First-principles data

GGA-PBE gives α-SnBaP₂O₈ (-3% [010] uniaxial strain) a one-third of the trace of the high-frequency dielectric tensor of 2.913 and a n_avg (long-wavelength limit, mean over directions) of 1.707.
r2SCAN meta-GGA gives ZrSi2N4 (space group R3m) a one-third of the trace of the high-frequency dielectric tensor of 7.082, a n_avg (long-wavelength limit, mean over directions) of 2.661 and a refractive index difference ne − no of 0.243.
GGA-PBEsol gives AlGaScN₃ (space group No. 107) ((001) plane strained biaxially by -3%, remaining dimensions unchanged) (remark: doubtful) a one-third of the trace of the high-frequency dielectric tensor of 12.47 and a n_avg (long-wavelength limit, mean over directions) of 3.531.
GGA-PBEsol gives wurtzite CdS (space group No. 186) (remark: doubtful) a one-third of the trace of the high-frequency dielectric tensor of 6.264 and a n_avg (long-wavelength limit, mean over directions) of 2.503. Measurements on CdS (P63mc) find an electronic permittivity of 5.2 (wurtzite, 298 K) and a refractive index of 2.5 (average index).
GGA-PBE predicts that wurtzite BeO (-1.5% [0001] uniaxial strain) has a one-third of the trace of the high-frequency dielectric tensor of 3.092. As measured, unstrained BeO (alpha, P63mc) has an electronic permittivity of 3 (300 K, approximate).
GGA-PBE gives ordered CaZnS₁.₅Se₀.₅ (space group No. 156) a one-third of the trace of the high-frequency dielectric tensor of 5.045, a n_avg (long-wavelength limit, mean over directions) of 2.246 and a min. optical phonon freq. at Γ (imag. as negative) of 12.27 cm⁻¹.
r2SCAN+D3(BJ) predicts that SrCl2 (space group Pnnm) has a one-third of the trace of the high-frequency dielectric tensor of 2.552 and a n_avg (long-wavelength limit, mean over directions) of 1.597. Experiment gives SrCl2 (Fm-3m) a refractive index of 1.65 (at 589 nm). Experiment gives SrCl2 (fluorite, Fm-3m) an electronic permittivity of 2.7 (80 K).
GGA-PBEsol predicts that HfZrO4 (space group I41/a) (+4.5% biaxial strain in the (001) plane) has a one-third of the trace of the high-frequency dielectric tensor of 5.464, a n_avg (long-wavelength limit, mean over directions) of 2.338 and a refractive index difference ne − no of -0.210.
GGA-PBE predicts that corundum-type In₂O₃ ((0001) plane strained biaxially by +3.6%, remaining dimensions unchanged) (remark: doubtful) has a one-third of the trace of the high-frequency dielectric tensor of 6.803 and a n_avg (long-wavelength limit, mean over directions) of 2.608. In the lab, unstrained In2O3 (Ia-3) shows an electronic permittivity of 3.95 and a refractive index of 1.95 (at 1250 nm).
GGA-PBEsol predicts that Zn₂CdS₂Se (space group No. 119) (-1% [100] uniaxial strain) (remark: doubtful) has a one-third of the trace of the high-frequency dielectric tensor of 6.703 and a n_avg (long-wavelength limit, mean over directions) of 2.589.
GGA-PBEsol gives ZnK₄P₂ (space group No. 166) (under biaxial strain of +0.5% in the (0001) plane) (remark: doubtful) a one-third of the trace of the high-frequency dielectric tensor of 4.735 and a n_avg (long-wavelength limit, mean over directions) of 2.176.
r2SCAN+D3(BJ) predicts that HgSrPBr (space group No. 25) (-1% [010] uniaxial strain) (remark: doubtful) has a one-third of the trace of the high-frequency dielectric tensor of 7.170 and a n_avg (long-wavelength limit, mean over directions) of 2.678.
r2SCAN meta-GGA gives K4CdP2 (space group R-3m) (remark: doubtful) a one-third of the trace of the high-frequency dielectric tensor of 4.458 and a n_avg (long-wavelength limit, mean over directions) of 2.111.
GGA-PBE gives ZrAg₂SrS₄ (space group No. 35) (remark: doubtful) a one-third of the trace of the high-frequency dielectric tensor of 7.564.
GGA-PBEsol predicts that HfSiO₄ (space group No. 216) has a one-third of the trace of the high-frequency dielectric tensor of 2.243. Measurements on HfSiO4 (phase not stated) find an electronic permittivity of 3.8.
GGA-PBE predicts that AgAlTe2 (space group I-42d) (-0.8% biaxial strain in the (001) plane) (remark: doubtful) has a one-third of the trace of the high-frequency dielectric tensor of 8.881 and a n_avg (long-wavelength limit, mean over directions) of 2.980.
PBE+U predicts that GeZr₂O₆ (space group No. 21) has a one-third of the trace of the high-frequency dielectric tensor of 2.760 and a n_avg (long-wavelength limit, mean over directions) of 1.661.
DFT-LDA predicts that ordered HgI₀.₂₅Cl₁.₇₅ (space group No. 6) (remark: doubtful) has a one-third of the trace of the high-frequency dielectric tensor of 5.320 and a n_avg (long-wavelength limit, mean over directions) of 2.307.
GGA-PBEsol predicts that Cd₂CaP₂ (space group No. 164) (remark: doubtful) has a one-third of the trace of the high-frequency dielectric tensor of 12.15 and a n_avg (long-wavelength limit, mean over directions) of 3.486.
GGA-PBE gives CoVSi (space group No. 216) (+2% [001] uniaxial strain) (remark: doubtful) a one-third of the trace of the high-frequency dielectric tensor of 28.56.
GGA-PBEsol predicts that Al₃As₂Sb (space group No. 44) (under biaxial strain of -2% in the (001) plane) (remark: doubtful) has a one-third of the trace of the high-frequency dielectric tensor of 10.51.
GGA-PBE predicts that ordered Ba₀.₅Sr₀.₅ZrO₃ (space group No. 38) (Amm2 symmetry before relaxation) has a one-third of the trace of the high-frequency dielectric tensor of 4.723 and a n_avg (long-wavelength limit, mean over directions) of 2.173.
PBE+D3(BJ) predicts that Au₂BrF (space group No. 109) (remark: doubtful) has a one-third of the trace of the high-frequency dielectric tensor of 6.693 and a n_avg (long-wavelength limit, mean over directions) of 2.587.
PBE+D3(BJ) gives NbSe₂Br₂ (space group No. 12) ((001) plane strained biaxially by +3.6%, remaining dimensions unchanged) (remark: doubtful) a one-third of the trace of the high-frequency dielectric tensor of 6.858 and a n_avg (long-wavelength limit, mean over directions) of 2.619.
GGA-PBEsol gives Ge5HfN8 (space group I-4) a one-third of the trace of the high-frequency dielectric tensor of 6.197 and a n_avg (long-wavelength limit, mean over directions) of 2.490.
GGA-PBE gives PtRb₂C₂ (space group No. 164) (lattice parameters set to K₂PtC₂ values) (remark: doubtful) a one-third of the trace of the high-frequency dielectric tensor of 6.789 and a n_avg (long-wavelength limit, mean over directions) of 2.606.
GGA-PBE predicts that ordered Mg₀.₂₅Cd₀.₂₅Zn₀.₅O (space group No. 38) (+0.75% [010] uniaxial strain) (remark: doubtful) has a one-third of the trace of the high-frequency dielectric tensor of 5.023 and a n_avg (long-wavelength limit, mean over directions) of 2.241.
PW91 gives BaHF (space group No. 216) a one-third of the trace of the high-frequency dielectric tensor of 2.894, a n_avg (long-wavelength limit, mean over directions) of 1.701 and a refractive index difference ne − no of 0.000.
GGA-PBEsol gives CaMg₂PBi (space group No. 156) (remark: doubtful) a one-third of the trace of the high-frequency dielectric tensor of 11.08.
r2SCAN+D3(BJ)-ATM gives ordered SrZr₀.₅Ti₀.₅O₃ (space group No. 87) (+1% strain along the [001] axis, no transverse cell relaxation) a one-third of the trace of the high-frequency dielectric tensor of 4.850, a n_avg (long-wavelength limit, mean over directions) of 2.202 and a refractive index difference ne − no of 0.008.
DFT-LDA gives Al₂InAs₃ (space group No. 119) (remark: doubtful) a one-third of the trace of the high-frequency dielectric tensor of 11.05.
DFT-LDA predicts that rock-salt AgBr (space group Fm-3m) has a one-third of the trace of the high-frequency dielectric tensor of 6.926, a n_avg (long-wavelength limit, mean over directions) of 2.632 and a refractive index difference ne − no of 0.000. Experimentally, it has an electronic permittivity of 4.6 (from n squared) and a refractive index of 2.253 (bromargyrite (halite type), at 589 nm).